DFT results

Within r2SCAN+rVV10, Fe4 Mn3 (001) (I4/mmm, tetragonal) (9.8 Å thick) (remark: doubtful: it includes the strain energy of another functional's geometry) is found to have a surface energy of 1.3 J m-2.